First-principles data

At the r2SCAN+rVV10 level, TiSnS₃ in Pnma shows a √⟨u_a²⟩ of S at 298 K of 0.126 Å, an rms vibrational amplitude of S in the b direction at 298 K of 0.091 Å and a √⟨u_c²⟩ of S at 298 K of 0.103 Å.
According to r2SCAN, LaZnAsO in R3̄m has a √⟨u_c²⟩ of O at 298 K of 0.083 Å and an rms displacement of O perpendicular to c at 298 K of 0.088 Å.